Simulation summary

formula & space group & system & theory & remark & result \\
\hline
FeCN2 & R-3m & - & PBEsol+SOC & - & net spin moment 0.00 Bohr magnetons per atom \\
Re3Al2Si4 & C2 & - & r2SCAN meta-GGA & - & ΔE$_{f}$ -0.34 eV atom⁻¹ \\
Pb$_{2}$Si$_{3}$ & R-3m & in the Sn$_{2}$Si$_{3}$ lattice & r2SCAN+rVV10 & - & D(E) averaged from about 0.2 eV below to about 0.2 eV above E$_{F}$ 0.059 states/eV per atom \\
Hf3TiSe8 & P1 & - & r2SCAN meta-GGA & - & mean separation ⟨d⟩ between titanium and its 7 closest neighbors 2.668 angstrom \\
Ba2ZnO2Cl2 & C2/m & - & MACE-MPA-0 (machine-learned potential) & - & ΔE$_{f}$ -2.38 eV atom⁻¹ \\
IrB & P-6m2 & - & CHGNet 0.3.0 (machine-learned potential) & - & volume 11.0 Å^3/atom \\
NaAgMgSnS$_{4}$ & I-4 & - & MACE-MPA-0 (machine-learned potential) & - & arithmetic mean of the Voigt and Reuss shear moduli 12.54 GPa; Hill-averaged Young's modulus 34.05 GPa; C11 46.73 GPa; C12 36.66 GPa; C13 33.78 GPa; C33 59.17 GPa \\
VFeP & P6$_{3}$/mmc & - & HSE12 & - & min. optical phonon freq. at Γ (imag. as negative) -117.7 cm-1 \\
Sn$_{2}$CGe & P6$_{3}$mc & - & r2SCAN meta-GGA & - & volume 22.0 Å^3/atom \\
Si$_{7}$C & P-4m2 & biaxially strained by -2.4% in the (110) plane & DFT (PBEsol) & - & volume 16.8 Å^3/atom \\
Nb4ZnGaC2 & P-6m2 & - & r2SCAN meta-GGA & - & resistivity ρ at 300 K 42.1 micro-ohm cm \\
CaGa$_{2}$Se$_{2}$Te$_{2}$ & Cccm & - & r2SCAN meta-GGA & - & volume 28.9 Å^3/atom \\
CoRhIn$_{2}$O$_{8}$ & P-1 & - & DFT (PBEsol) & doubtful & K$_{0}$ 147 GPa \\
Hf$_{3}$Zn$_{2}$Ga & P4/mmm & - & DFT (PBEsol) & - & ρλ figure of merit for c-axis transport 24.46 10⁻¹⁶ Ω m² \\
LaTeO$_{3}$F & P-1 & uniaxially strained by -0.5% along [100] & HSE06 hybrid DFT & - & calculated direct band gap 5.195 eV \\
Au5Cd & P-62m & - & PET-MAD-S 1.6 (machine-learned potential) & - & arithmetic mean of the Voigt and Reuss shear moduli 23.91 GPa; Hill-averaged Young's modulus 66.90 GPa; C11 144.3 GPa; C12 98.66 GPa; C13 89.40 GPa; C33 148.3 GPa \\
MgMoN2 & P63/mmc & +2.25% shear strain between [0001] and [11-20] & r2SCAN meta-GGA & - & average nearest-neighbor distance ⟨d$_{NN}$⟩ 2.111 angstrom; shortest bond length from N to its first coordination sphere 2.107 angstrom; first-shell N bond distance (max.) 2.181 angstrom \\
Ca$_{2}$SiO$_{4}$ & C2/c & - & r2SCAN meta-GGA & - & calculated direct band gap 5.304 eV \\
TiPd7 & I4/mmm & +2.4% biaxial strain in the (100) plane, other dimensions held & r2SCAN meta-GGA & - & average nearest-neighbor distance ⟨d$_{NN}$⟩ 2.750 angstrom; shortest bond length from Ti to its first coordination sphere 2.730 angstrom; first-shell Ti bond distance (max.) 2.793 angstrom \\
RuGe$_{2}$ & C2/m & at 5 GPa & r2SCAN meta-GGA & - & first-shell Ru bond distance (max.) 3.053 angstrom; volumetric change -2.937 % \\
Sc$_{2}$PdAu$_{3}$ & P4mm & - & HISS & - & calculated E$_{g}$ 0.00 eV \\
SrLiAs & P6$_{3}$/mmc & - & r2SCAN meta-GGA & - & hole conductivity effective mass (directional harmonic mean) 0.287 m0 \\
BaAl$_{2}$SiSe$_{6}$ & P1 & biaxially strained by +1.2% in the (010) plane & DFT (PBEsol) & - & calculated E$_{g}$ 2.27 eV \\
BaSrBiF & P4/nmm & - & DFT (PBEsol) & - & elastic-constant Debye temperature T$_{D}$ 152.6 K \\